crystal	space group	case	functional	remark	smallest-magnitude principal value of the ²⁷Al hyperfine tensor [MHz]	intermediate-magnitude principal component of A(²⁷Al) [MHz]	²⁷Al principal hyperfine constant A$_{ii}$ (largest in magnitude) [MHz]
wurtzite AlN	P6$_3$mc, #186	Li$_\text{Al}$–Si$_\text{Al}$ center, charge 0, spin 1/2, about C1 symmetry, nucleus: Al with 4 N at 1.86 to 1.92 Å, 1.88 Å from the atom with the most spin	HSE06	the isotropic part lacks core polarization	-26.2	-29.3	-30.2